MoP (P3m1), substitutional As on the P site (As<sub>P</sub>), site fraction 1/18 | LDA | energy of substitution: 1.11 eV
β-AlLi, substitutional In on the Li site (In<sub>Li</sub>), site fraction 1/16 | r2SCAN+D4 | energy of substitution: 1.32 eV
MoSSe (P-6m2), substitutional vanadium on the Mo site (next to 6 S), site fraction 1/8 | r2SCAN+rVV10 (remark: doubtful: it includes the strain energy of another functional's geometry) | energy of substitution: -0.10 eV
GePd<sub>6</sub>Si<sub>2</sub> (P3), substitutional Bi on the Si site (Bi<sub>Si</sub>) (site 1 of 2), site fraction 1/6 | PET-OMat-S (machine-learned potential) | energy of substitution: 1.75 eV
ordered Ta<sub>0.25</sub>Nb<sub>0.75</sub>As<sub>0.25</sub>P<sub>0.75</sub> (Cm), substitutional Ge on the P site (Ge<sub>P</sub>) (site 3 of 3), site fraction 1/9 | LDA (remark: doubtful: it includes the strain energy of another functional's geometry) | energy of substitution: 1.90 eV
S<sub>2</sub>Ti, substitutional As on the S site (As<sub>S</sub>) in a sheet, site fraction 1/24 | PBE | energy of substitution: 2.04 eV
F<sub>4</sub>IK (Fmmm), substitutional S on the I site (S<sub>I</sub>), site fraction 1/4 | PET-OMat-S+D3(BJ) (machine-learned potential) | energy of substitution: 1.30 eV
ordered YCI<sub>0.5</sub>Br<sub>0.5</sub>, substitutional Cl on the Br site (Cl<sub>Br</sub>) in a sheet, site fraction 1/4 | SevenNet-0 (machine-learned potential) | energy of substitution: -0.41 eV
Hg3Zn3Se3Te2S (P31m), Ga substituting for Zn, 1 in 9 | r2SCAN (remark: doubtful) | energy of substitution: 1.04 eV
ordered Hf<sub>0.5</sub>Zr<sub>0.5</sub>N (P-1), substitutional W on the Zr site (W<sub>Zr</sub>), site fraction 1/8 | PET-OMat-S (machine-learned potential) | energy of substitution: 3.62 eV
Ge<sub>3</sub>Si<sub>2</sub>Sn (P3m1), substitutional Ga on the Sn site (Ga<sub>Sn</sub>), site fraction 1/4 | PBEsol | energy of substitution: -0.36 eV
Co<sub>3</sub>NiSi<sub>8</sub> (Fmmm), substitutional Ru on the Co site (Ru<sub>Co</sub>) (site 2 of 2), site fraction 1/6 | RPBE (remark: doubtful: it includes the strain energy of another functional's geometry) | energy of substitution: 0.67 eV
chalcopyrite CuInSe2 (I-42d), Al substituting for In, 1 in 8 | PBEsol | energy of substitution: -0.66 eV
CaF<sub>4</sub>Mg (P4/mmm), substitutional Na on the Ca site (Na<sub>Ca</sub>), site fraction 1/4 | PET-OMat-S (machine-learned potential) | energy of substitution: 6.38 eV
Pb<sub>6</sub>SSe<sub>3</sub>Te<sub>2</sub> (P3m1), substitutional Sb on the Pb site (Sb<sub>Pb</sub>) (site 6 of 6), site fraction 1/18 | PBEsol | energy of substitution: 1.22 eV
ordered ZnSe<sub>0.5</sub>Te<sub>0.5</sub> (R3m), substitutional As on the Se site (As<sub>Se</sub>), site fraction 1/7 | PET-OMat-S (machine-learned potential) | energy of substitution: 1.30 eV
Ta4WC5 (R-3m), B substituting for C (site 2 of 3), 1 in 20 | PBE | energy of substitution: 0.01 eV
MgO (Fm-3m), P substituting for O, 1 in 16 | PBEsol+D3(BJ) (remark: doubtful: it includes the strain energy of another functional's geometry) | energy of substitution: 10.15 eV
Bi3Te2Se (P3m1), Cl substituting for Se (site 1 of 2), 1 in 6 | PBE+D3(BJ) (remark: doubtful) | energy of substitution: -0.12 eV
Al<sub>5</sub>Cu<sub>4</sub>Fe (P4/mmm), substitutional Ni on the Fe site (Ni<sub>Fe</sub>), site fraction 1/4 | r2SCAN | energy of substitution: -0.67 eV
Al<sub>6</sub>TaTi (P4/mmm), substitutional Si on the Al site (Si<sub>Al</sub>) (next to 8 Al, 2 Ta and 2 Ti), site fraction 1/24 | PBEsol | energy of substitution: -0.14 eV
MoSi2-type Ti<sub>2</sub>Zn (I4/mmm), substitutional Cd on the Zn site (Cd<sub>Zn</sub>), site fraction 1/9 | PBEsol | energy of substitution: 0.54 eV
Hf2GeSiTe2 (P-4m2), Sn substituting for Hf, 1 in 8 | PBE (remark: doubtful: it includes the strain energy of another functional's geometry) | energy of substitution: 3.27 eV
ordered PbS<sub>0.25</sub>Se<sub>0.25</sub>Te<sub>0.5</sub> (R3m), substitutional As on the S site (As<sub>S</sub>), site fraction 1/4 | r2SCAN (remark: doubtful: it includes the strain energy of another functional's geometry) | energy of substitution: 1.66 eV
Cu<sub>4</sub>N<sub>4</sub>Sn (P-43m), substitutional C on the N site (C<sub>N</sub>), site fraction 1/16 | LDA (remark: doubtful: it includes the strain energy of another functional's geometry) | energy of substitution: 1.86 eV
C<sub>3</sub>HfTi<sub>2</sub> (P-3m1), substitutional Sc on the Hf site (Sc<sub>Hf</sub>), site fraction 1/4 | TPSS (remark: doubtful: it includes the strain energy of another functional's geometry) | energy of substitution: 1.05 eV
MgMn<sub>2</sub>O<sub>4</sub> (Fddd), substitutional Co on the Mn site (Co<sub>Mn</sub>), site fraction 1/8 | PBEsol | energy of substitution: 2.01 eV
La<sub>2</sub>O<sub>3</sub> (P-3m1), substitutional N on the O site (N<sub>O</sub>) (6-fold site), doped at 1 in 18, biaxially strained by -1% in the (0001) plane | SevenNet-0 (machine-learned potential) | energy of substitution: 4.92 eV
ReMo3S8 (Pmm2), Bi substituting for Mo (BiMo) (site 1 of 3), 1/6 substitution | PBEsol (remark: doubtful: it includes the strain energy of another functional's geometry) | energy of substitution: 6.19 eV
AlGa<sub>2</sub>In<sub>3</sub>P<sub>6</sub> (P3m1), substitutional Si on the Ga site (Si<sub>Ga</sub>) (site 1 of 2), site fraction 1/6 | MACE-MPA-0+D3(BJ) (machine-learned potential) | energy of substitution: 0.93 eV
MoN<sub>4</sub>TaW<sub>2</sub> (P-3m1), substitutional Bi on the Ta site (Bi<sub>Ta</sub>), site fraction 1/4 | r2SCAN+rVV10 (remark: doubtful: it includes the strain energy of another functional's geometry) | energy of substitution: 6.45 eV
Cr<sub>3</sub>Ge<sub>2</sub> (P-6m2), substitutional Si on the Ge site (Si<sub>Ge</sub>) (3-fold site), site fraction 1/12 | PBEsol | energy of substitution: -0.46 eV